Calculated properties

An ordered monolayer of the carboxylic acid C13H10O2 (R-COOH → RCOO* + ½ H2, R = biphenyl-4-yl) on clean Au(111) (areal density 4.58 nm⁻², 2-molecule supercell) was studied in rev-vdW-DF2 (remark: without the herringbone reconstruction), where its mean number of surface anchoring bonds equals 2 per molecule and its mean bonding distance between oxygen in the molecule and gold in the surface equals 2.24 Å.

Within rev-vdW-DF2, an ordered monolayer of the alkene C14H12 (Ge-H* + R-CH=CH2 → Ge-CH2CH2R*, R = biphenyl-4-yl) on H-passivated Ge(100)-2×1 surface with H–Ge–Ge–H dimers (areal density 3.13 nm⁻², 2-molecule supercell) is found to have a mean number of surface anchoring bonds of 1 per molecule and a mean bonding distance between carbon in the molecule and germanium in the surface of 2.00 Å.

An ordered monolayer of the silanetriol C7H10O3Si (O-H* + R-Si(OH)3 → O-Si(OH)2R* + H2O, R = benzyl) on 4H-SiC(0001), with one OH on each top Si atom (3.49 molecules per nm², 2 per cell) was studied in rev-vdW-DF2 (remark: on the hexagonally stacked one of this polytype's two terraces; the silanes aren't cross-linked), where its mean number of surface anchoring bonds equals 1 per molecule and its mean bonding distance between silicon in the molecule and oxygen in the surface equals 1.65 Å.

Within rev-vdW-DF2, an ordered monolayer of the phosphonic acid C6H7O3P (R-PO(OH)2 → RPO3H* + H*, R = phenyl, H* on a surface anion) on bare tetragonal SrTiO3(001), TiO2-ended (areal density 3.3 nm⁻², 1-molecule supercell) is found to have a mean number of surface anchoring bonds of 2 per molecule and a mean bonding distance between oxygen in the molecule and titanium in the surface of 2.00 Å.

Within rev-vdW-DF2, an ordered monolayer of the thiol C6HF5S (R-SH → RS* + ½ H2, R = pentafluorophenyl) on clean RuAl(110) (areal density 2.66 nm⁻², 1-molecule supercell) (remark: r2SCAN+rVV10's magnetism here may be an artefact; a packing with broken molecules is lower, so the layer may not last) is found to have a mean number of surface anchoring bonds of 2 per molecule and a mean bonding distance between sulfur in the molecule and ruthenium in the surface of 2.34 Å.

Within rev-vdW-DF2, an ordered monolayer of the carboxylic acid C7H6O2 (R-COOH → RCOO* + ½ H2, R = phenyl) on clean Ta(110) (areal density 3.72 nm⁻², 2-molecule supercell) (remark: a carboxylate has bent over, and binds through its carbon too) is found to have a mean number of surface anchoring bonds of 7.5 per molecule, a mean bonding distance between oxygen in the molecule and tantalum in the surface of 2.18 Å and a mean bonding distance between carbon in the molecule and tantalum in the surface of 2.55 Å.

An ordered monolayer of the carboxylic acid C8H8O2 (R-COOH → RCOO* + ½ H2, R = benzyl) on clean Ir(111) (areal density 5.24 nm⁻², 2-molecule supercell) was studied in rev-vdW-DF2, where its mean number of surface anchoring bonds equals 2 per molecule and its mean bonding distance between oxygen in the molecule and iridium in the surface equals 2.11 Å.

An ordered monolayer of the phosphonic acid C6H7O3P (R-PO(OH)2 → RPO3H* + H*, R = phenyl, H* on a surface anion) on clean AlN(10-10) (areal density 4.32 nm⁻², 2-molecule supercell) was studied in rev-vdW-DF2 (remark: protons moved, so the layer isn't quite the equation's product; the molecules pull a cation off the surface, and may etch it), where its mean number of surface anchoring bonds equals 2.5 per molecule and its mean bonding distance between oxygen in the molecule and aluminum in the surface equals 1.78 Å.

An ordered monolayer of the carboxylic acid C7H6O2 (R-COOH → RCOO* + ½ H2, R = phenyl) on clean NiAl(110) (areal density 4.33 nm⁻², 2-molecule supercell) was studied in rev-vdW-DF2, where its mean number of surface anchoring bonds equals 2 per molecule and its mean bonding distance between oxygen in the molecule and aluminum in the surface equals 1.89 Å.

An ordered monolayer of the phosphonic acid C6H2F5O3P (R-PO(OH)2 → RPO3H* + ½ H2, R = pentafluorophenyl) on clean Rh(111) (areal density 2.68 nm⁻², 1-molecule supercell) was studied in rev-vdW-DF2, where its mean number of surface anchoring bonds equals 3 per molecule and its mean bonding distance between oxygen in the molecule and rhodium in the surface equals 2.24 Å.